Simulation summary

1. monoclinic (P21/c) Hf0.5Zr0.5O2 with Pr on 12.5% of the cation sites and compensating vacancies on 3.12% of the O sites, stress-free, one quasi-random Hf14Zr14Pr4O62 cell: r²SCAN one third of the trace of the static dielectric tensor at fixed strain 19.6, smallest principal component of the clamped static dielectric tensor 16.7, intermediate principal value of the clamped static dielectric tensor 20.2, largest principal static relative permittivity ε^S 21.8